Task: estimate the HSE06 hybrid DFT result for MoPt$_{2}$ (space group Immm, #71) ((010) plane strained biaxially by +1%).
Answer: N(E) within ~0.2 eV of E$_{F}$ 0.486 states/eV per atom, Fermi velocity averaged over the Fermi surface 6.355 10⁵ m/s, elastic strain energy 3.725 meV/atom and average in-plane stress (σ$_{xx}$ + σ$_{yy}$)/2 (tensile > 0) 4.061 GPa

Q: What does rVV10 give for TlGaSeTe (space group R3m, #160) (remark: doubtful: the gap is so narrow that the bands may be crossed or inverted)?
A: The calculated band gap is 0.08 eV.

Task: estimate the HSE06 hybrid DFT result for a nanosheet of CrSe$_{2}$ (remark: not the ground state).
Answer: net magnetic moment μ 0.78 μB/atom

Q: What does GW (G₀W₀@r2SCAN) give for BiAs$_{3}$Se$_{6}$ (space group P2$_{1}$/m, #11) ((001) plane strained biaxially by -0.75%)?
A: The calculated smallest valence-to-conduction band gap at the same k-point is 1.224 eV.

Task: estimate the DFT (PBEsol) result for Ge$_{4}$Sn$_{2}$S$_{3}$Se$_{3}$ (space group Cm, #8) (remark: without LO-TO splitting).
Answer: maximum zone-center phonon frequency (no LO-TO splitting) 268 cm⁻¹

Task: estimate the PET-OMAD-S (machine-learned potential) result for AgAlZrSe$_{4}$ (space group I-4, #82) (remark: without LO-TO splitting).
Answer: maximum zone-center phonon frequency (no LO-TO splitting) 344 cm⁻¹

Q: What does r2SCAN meta-GGA give for Nb$_{2}$InSn$_{3}$ (space group Fdd2, #43)?
A: The volume per atom is 22.9 Å³/atom.

Task: estimate the SevenNet-0+D3(BJ) (machine-learned potential) result for Sr$_{3}$VN$_{3}$ (space group Cmcm, #63) (remark: without LO-TO splitting).
Answer: maximum zone-center phonon frequency (no LO-TO splitting) 688 cm⁻¹

Q: What does r2SCAN meta-GGA give for Fe$_{3}$Pd$_{3}$Mn$_{2}$ (space group Pmmm, #47) ((001) plane strained biaxially by +1.6%) (remark: not the ground state)?
A: The net magnetic moment μ is 2.29 μB/atom.

Task: estimate the r2SCAN+SOC result for Ti$_{2}$Si$_{2}$O$_{7}$ (space group C2/m, #12).
Answer: net magnetic moment μ 0.18 μB/atom

Q: What does evGW0@PBEsol give for Al$_{2}$GeS (space group I-42d, #122) (4 GPa)?
A: The calculated smallest valence-to-conduction band gap at the same k-point is 2.135 eV.

Task: estimate the r2SCAN meta-GGA result for alpha-AgSbS$_{2}$ (space group C2/c, #15) ((100) plane strained biaxially by -2.4%) (remark: doubtful).
Answer: m$_{h}$* (harmonic average over directions) 1.149 m₀

Q: What does DFT (PBEsol) give for Nb6MoPd (space group Cmmm)?
A: The N(E) within ~0.2 eV of E$_{F}$ is 0.790 states/eV per atom.

Task: estimate the MACE-MPA-0+D3(BJ) (machine-learned potential) result for TiS$_{2}$ (space group P4$_{2}$/nmc, #137).
Answer: shear modulus (VRH average) 13.07 GPa, polycrystalline Young's modulus (Hill) 34.77 GPa, C$_{11}$ 86.23 GPa, C$_{12}$ 18.98 GPa, C$_{13}$ 17.34 GPa and C$_{33}$ 42.85 GPa

Task: estimate the DFT (PBEsol) result for Ag$_{2}$ZnCl$_{4}$ (space group Ama2, #40).
Answer: formation enthalpy -0.70 eV/atom

Task: estimate the vdW-DF2 result for C$_{30}$H$_{15}$IN$_{9}$ (space group P1, #1) (2 GPa) (remark: doubtful: the cell isn't fully relaxed).
Answer: net magnetic moment μ 0.02 μB/atom